formula, space group, functional, net magnetic moment μ [μB/atom]
SnI2, P42/mmc, r2SCAN+rVV10, 0.0
PdBr2F, C2, r2SCAN+rVV10, 0.0
RuCaH3, Pm-3m, r2SCAN, 0.0
Ni4Nb5P4, I4/m, r2SCAN+rVV10, 0.0
SnBrF, P21, r2SCAN+rVV10, 0.0
SnIn2ZnTe4, P3m1, r2SCAN+rVV10, 0.0
ReSeS, P-1, r2SCAN+rVV10, 0.0
Cd3Pd2Y, P6/mmm, PBE, 0.0
AuNa3, Cmme, PBEsol, 0.0
NbAlBa2O6, R-3m, r2SCAN, 0.0
RbFeS2, Immm, r2SCAN+rVV10, 0.0
Na2ZnSe2O6, R-3, r2SCAN, 0.0
PtScAs, F-43m, r2SCAN+D4, 0.0
SnRa2O4, I4/mmm, HSE06, 0.0
BaTi2O5, Pnma, r2SCAN+rVV10, 0.0
ZnTc2Zr3, P-3m1, PBE, 0.0
SnMn2As2, P-3m1, r2SCAN+rVV10, 0.0
BiNi2Te, P-6m2, r2SCAN, 0.0
LaGaN2, I-42d, r2SCAN, 0.0
Cd3SrGe, I4mm, r2SCAN, 0.0
NaGaS2, I-42d, PBEsol, 0.0
ThLu3, Pm-3m, r2SCAN, 0.0
K2IrTlH6, Fm-3m, r2SCAN+rVV10, 0.0
Ir2YGe2, I4/mmm, r2SCAN, 0.0
Fe2CaP2, I4/mmm, PBEsol, 0.0
TcZrSb, F-43m, r2SCAN, 0.0
AlHg2SBr2, P-1, r2SCAN+rVV10, 0.0
Ca2SbH, Cmcm, HSE06, 0.0
Al2BeV, I4/mmm, r2SCAN, 0.2
SnYLi, P63mc, r2SCAN, 0.0
RhPS, R3, r2SCAN, 0.0
NbYB4, Pbam, r2SCAN, 0.0